First-principles data

Within HSE06, PbSnS4 [P2_1/c] (remark: doubtful: the cell and its end members may not have kept one structure) is found to have a PbS2–SnS2 mixing energy (Pa-3 endmembers as reference) of -0.085 meV per atom.